Computed values

B at the Σ3 (112)[1-10] symmetric tilt grain boundary in fcc Cu, most stable interstitial site, one solute atom per 0.63 nm² by DFT-r2SCAN (remark: this method missed its lab check) -> energy change on moving the solute from an interstitial site in bulk Cu to the segregation site -1.09 eV